tetragonal CdSb$_{2}$ in I4$_{1}$22, zinc interstitial | the study of a defect (r²SCAN+rVV10, against HSE06's band edges) | defect formation energy at mid-gap under the most favorable growth conditions: 0.20 eV | formation energy of the interstitial with the Fermi level at midgap, referenced to the pure element: 0.03 eV
monoclinic CsOsRe$_{2}$Se$_{4}$Cl$_{3}$ in Cc, substitutional arsenic on the selenium site | the study of a defect (r²SCAN+rVV10, against HSE06's band edges) | defect formation energy at mid-gap under the most favorable growth conditions: 1.53 eV
orthorhombic InAsSe$_{3}$ in Cmc2$_{1}$, fluorine interstitial | the study of a defect (r²SCAN+rVV10, against HSE06's band edges) | defect formation energy at mid-gap under the most favorable growth conditions: 1.57 eV | formation energy of the interstitial with the Fermi level at midgap, referenced to the pure element: -1.64 eV
cubic Mg$_{6}$NiO$_{8}$ in Fm-3m, substitutional gallium on the magnesium site | the study of a defect (r²SCAN, against HSE06's band edges, with one trapped carrier's self-interaction removed) | defect formation energy at mid-gap under the most favorable growth conditions: -0.09 eV | defect formation energy E$_{f}$ (most stable site, E$_{F}$ at mid-gap, growth conditions favoring the defect): -0.09 eV
orthorhombic Zn$_{2}$TiO$_{4}$ in Imma, substitutional chlorine on the oxygen site | the study of a defect (r²SCAN, against HSE06's band edges, with one trapped carrier's self-interaction removed) | defect formation energy at mid-gap under the most favorable growth conditions: 0.37 eV
rhombohedral Li$_{2}$TaNbO$_{6}$ in R3, oxygen vacancy defect | the study of a defect (r²SCAN, against HSE06's band edges) | defect formation energy at mid-gap under the most favorable growth conditions: -0.38 eV
wurtzite-stannite Cu$_{2}$MgSiS$_{4}$, cobalt interstitial | the study of a defect (r²SCAN, against HSE06's band edges) | defect formation energy at mid-gap under the most favorable growth conditions: 2.60 eV | formation energy of the interstitial with the Fermi level at midgap, referenced to the pure element: 2.38 eV
orthorhombic BaGa$_{2}$Sb$_{2}$ in Pnma, nitrogen interstitial | the study of a defect (r²SCAN+rVV10, against HSE06's band edges) | defect formation energy at mid-gap under the most favorable growth conditions: 1.85 eV | formation energy of the interstitial with the Fermi level at midgap, referenced to the pure element: 0.73 eV
tetragonal Ga$_{2}$BiP in I-42d, indium interstitial | the study of a defect (r²SCAN+rVV10, against HSE06's band edges) | defect formation energy at mid-gap under the most favorable growth conditions: 2.79 eV | formation energy of the interstitial with the Fermi level at midgap, referenced to the pure element: 2.71 eV
wurtzite GaN in P63mc, interstitial Ag | the study of a defect (r²SCAN, against HSE06's band edges) | defect formation energy at mid-gap under the most favorable growth conditions: 6.80 eV | formation energy of the interstitial with the Fermi level at midgap, referenced to the pure element: 6.80 eV
monoclinic Ba$_{5}$Ge$_{2}$N$_{6}$ in C2/c, substitutional technetium on the germanium site | the study of a defect (r²SCAN, against HSE06's band edges) | defect formation energy at mid-gap under the most favorable growth conditions: 0.27 eV | defect formation energy E$_{f}$ (most stable site, E$_{F}$ at mid-gap, growth conditions favoring the defect): 0.27 eV
Sr2GeO4 in Pna21, Ni on Ge's site | the study of a defect (r²SCAN, against HSE06's band edges) | defect formation energy at mid-gap under the most favorable growth conditions: 0.47 eV
Ag3SbS4 in Pmn21, interstitial H | the study of a defect (r²SCAN, against HSE06's band edges) | defect formation energy at mid-gap under the most favorable growth conditions: 0.95 eV
alpha-Ge$_{3}$N$_{4}$, substitutional aluminum on the germanium site | the study of a defect (r²SCAN, against HSE06's band edges, with one trapped carrier's self-interaction removed) | defect formation energy at mid-gap under the most favorable growth conditions: 0.55 eV
triclinic NaTc$_{12}$Br$_{25}$ in P-1, hydrogen interstitial | the study of a defect (r²SCAN+rVV10, against HSE06's band edges) | defect formation energy at mid-gap under the most favorable growth conditions: 0.82 eV
rhombohedral Sc$_{2}$O$_{3}$ in R-3c, substitutional calcium on the scandium site | the study of a defect (r²SCAN, against HSE06's band edges, with one trapped carrier's self-interaction removed) | defect formation energy at mid-gap under the most favorable growth conditions: 0.28 eV
monoclinic Ca$_{7}$V$_{3}$N$_{9}$ in P2$_{1}$/m, substitutional titanium on the vanadium site | the study of a defect (r²SCAN, against HSE06's band edges, with one trapped carrier's self-interaction removed) | defect formation energy at mid-gap under the most favorable growth conditions: -0.55 eV
LuBiO4 in P4/nbm, interstitial Fe | the study of a defect (r²SCAN, against HSE06's band edges) | defect formation energy at mid-gap under the most favorable growth conditions: -0.34 eV | formation energy of the interstitial with the Fermi level at midgap, referenced to the pure element: -4.33 eV
orthorhombic SiO$_{2}$ in Ibam, substitutional copper on the silicon site | the study of a defect (r²SCAN, against HSE06's band edges) | defect formation energy at mid-gap under the most favorable growth conditions: 3.09 eV
tetragonal MgBeSn$_{2}$P$_{4}$ in I-4, substitutional antimony on the tin site | the study of a defect (r²SCAN, against HSE06's band edges) | defect formation energy at mid-gap under the most favorable growth conditions: 1.22 eV | defect formation energy E$_{f}$ (most stable site, E$_{F}$ at mid-gap, growth conditions favoring the defect): 1.05 eV
scheelite ErVO$_{4}$, hydrogen interstitial | the study of a defect (r²SCAN, against HSE06's band edges) | defect formation energy at mid-gap under the most favorable growth conditions: 0.41 eV
Al4C2SeS in I-4, Bi on Se's site | the study of a defect (r²SCAN, against HSE06's band edges) | defect formation energy at mid-gap under the most favorable growth conditions: 3.00 eV | defect formation energy E$_{f}$ (most stable site, E$_{F}$ at mid-gap, growth conditions favoring the defect): 3.00 eV
monoclinic BeSiAsP in Cc, antisite beryllium on the silicon sublattice | the study of a defect (r²SCAN, against HSE06's band edges) | defect formation energy at mid-gap under the most favorable growth conditions: 0.72 eV
tetragonal MgIn$_{2}$SnAs$_{4}$ in I-42m, substitutional germanium on the arsenic site | the study of a defect (r²SCAN+rVV10, against HSE06's band edges) | defect formation energy at mid-gap under the most favorable growth conditions: 1.33 eV